Computed values

crystal  system  theory  remark  average C–C bond length [angstrom]  average C-Ta distance [angstrom]  average Ta–Ta bond length [angstrom]
amorphous TaC  without spin, neighbours within 0.45 Å of the summed covalent radii  DFT (r2SCAN)  a learned potential made the glass  1.45  2.25  3.19